First-principles data

compound  system  theory  internuclear distance of the Ga–F bond [angstrom]  Ga–OH₂ distance [angstrom]
monoanion [GaF4(H2O)2]⁻ in water solution  octahedral, S = 0  B3LYP-D4/C-PCM with no outer waters  1.875  2.172